First-principles data

CdHg2Te3 in C2, +0.75% uniaxial strain along [100]; PBE+D4; calculated minimum vertical band gap: 0.614 eV
Mg3SnSi2N6 in P31m, -1% biaxial strain in the (11-20) plane; DFT-PBE; c: 5.317 Å; density: 3.882 g/cm³; average nearest-neighbor distance: 1.847 Å; minimum first-shell distance around Sn: 2.003 Å; longest Sn–X distance (X = first-shell neighbor): 2.250 Å; out-of-plane strain normal to (11-20): 0.660 %
triclinic MgCa2H4P2O10 in P-1, +2% biaxial strain in the (001) plane; DFT-r2SCAN (remark: doubtful); mh* (harmonic average over directions): 3.106 m₀
TiPbS3, ultrathin sheet; rev-vdW-DF2; average nearest-neighbor distance: 2.532 Å; thickness between the outermost atoms: 7.378 Å; cell parameter a: 3.561 Å; average nearest-neighbor distance at the 3-coordinate S site: 2.522 Å
orthorhombic TaNb2GeO8 in Pmm2; DFT-PBE (remark: doubtful: the average over energy may be far from the value at the Fermi level itself, and can even change the other way); electronic density of states near the Fermi level (within about 0.4 eV): 0.353 states/eV per atom
rhombohedral TaLi2AsO6 in R3, on the lattice of Li2TaNbO6; DFT-PBEsol; mh* (harmonic average over directions): 5.927 m₀
trigonal ordered W0.5Mo0.5N in P-3m1; SCAN; electronic density of states near the Fermi level (within about 0.4 eV): 0.437 states/eV per atom
hexagonal Co10TiCa in P6/mmm, -4.5% biaxial strain in the (0001) plane; DFT-PBE (remark: doubtful); out-of-plane strain normal to (0001): 3.009 %
vanadium(IV) oxide(B), +2% biaxial strain in the (100) plane, other dimensions held; DFT-HSE06; maximum local spin moment: 0.842 μ_B
tetragonal TiHf2SiO8 in I-4m2; PBEsol+U; mh* (harmonic average over directions): 4.180 m₀
KLiSnN2 in P-4m2, -0.5% biaxial strain in the (100) plane; PET-OMat-S (machine-learned potential) (remark: without LO-TO splitting); maximum zone-center phonon frequency (no LO-TO splitting): 529 cm⁻¹
hexagonal Ca3PBi in P-6m2; DFT-PBE; volume per atom: 37 Å³ per atom